First-principles data

Task: estimate the HSE06 hybrid DFT result for TiGe7O16 (Cmmm).
Answer: formation energy -1.88 eV/atom

Q: What does r²SCAN+rVV10 give for TlSe-type InTlTe2?
A: The formation energy is -0.48 eV/atom.

Task: estimate the r2SCAN meta-GGA result for PdSe2 (Pnnm).
Answer: formation energy -0.28 eV/atom

Measurements on Gd2O3 (C2/m) find a formation enthalpy of -433.9 kcal/mol (B form, 298 K).
Q: What does r2SCAN meta-GGA give for monoclinic Gd2O3 (C2/m)?
A: The formation energy is -3.70 eV/atom.